DFT results

HSE06 predicts that NaAgHgGeSSe3 (P1, no. 1) has a lowest zone-centre optic mode frequency (negative when imaginary) of 27.62 1/cm.
PET-OMAD-S (machine-learned potential) predicts that InAl2GaN2Sb2 (Pm, no. 6) has a lowest zone-centre optic mode frequency (negative when imaginary) of 62.61 1/cm.
MACE-MPA-0 (machine-learned potential) predicts that Mg4ScAg (P4/mmm, no. 123) has a lowest zone-centre optic mode frequency (negative when imaginary) of 75.83 1/cm.
HSE06 predicts that InGa2Te2 (R3m, no. 160) has a lowest zone-centre optic mode frequency (negative when imaginary) of 56.43 1/cm.
r²SCAN predicts that Pd2InTi (P4/mmm) has a lowest zone-centre optic mode frequency (negative when imaginary) of 91.29 1/cm.
MACE-MPA-0 (machine-learned potential) predicts that LaSc3S4 (Pm-3m, no. 221) has a lowest zone-centre optic mode frequency (negative when imaginary) of 69.70 1/cm.
r²SCAN predicts that Cs3TaSe2Po2 (Fmm2, no. 42) has a lowest zone-centre optic mode frequency (negative when imaginary) of 25.85 1/cm.
EAM (force field) predicts that D022 TaPd3 (I4/mmm, no. 139) (+3% biaxial strain in the (001) plane, other dimensions held) has a lowest zone-centre optic mode frequency (negative when imaginary) of 89.42 1/cm.